Within r2SCAN+rVV10, ZrTaSnTe6 [Cm] is found to have an electronic density of states near the Fermi level (within about 0.2 eV) of 0.262 states/eV per atom, a Hill-averaged shear modulus GH of 18.95 GPa, a Young's modulus E in the Hill approximation of 46.61 GPa and a Hill-averaged Poisson ratio of 0.230.

VFe2 [I4/mmm] was studied in DFT (PBEsol) (remark: doubtful), where its electronic density of states near the Fermi level (within about 0.2 eV) equals 0.650 states/eV per atom, its average Fermi velocity equals 3.643 10⁵ m/s, its near-EF spin polarization equals 4.23 % and its maximum spin magnetic moment on a single atom equals 2.013 Bohr magnetons.